DFT results

amorphous InGaZnO4 (cooled at 3 K/ps), O atom (bonded to 1 In, 1 Ga and 1 Zn; 3.24 Å from the defect) at an O vacancy (charge +2; the missing O was bonded to 1 In, 2 Ga and 1 Zn; nearest metals In at 2.2 Å, Zn at 2.4 Å, Ga at 2.5 Å, Ga at 2.8 Å and In at 3.1 Å); DFT-r2SCAN (remark: not checked against measurements; a learned potential made the glass; without the cell's charged background, about 0.2 eV higher per unit of positive charge; with the core hole its sign may differ); initial-state chemical shift of the O 1s binding energy from its mean in the defect-free film -0.02 eV; initial-state ΔBE(O 1s) vs. the same atom without the defect 0.21 eV